DFT results

| Compound | Case | Theory | Remark | Quadrupole coupling C_Q of ¹⁷O [MHz] |
|---|---|---|---|---|
| amorphous mixed oxide of indium, gallium and zinc in the atomic proportions 1:2:1 | O atom (bonded to 1 In and 3 Ga at 1.87 to 2.60 Å), defect-free, melt-quenched sample 2 | r2SCAN with semicore states | such values missed their lab check; a learned potential made the glass | 5.11 |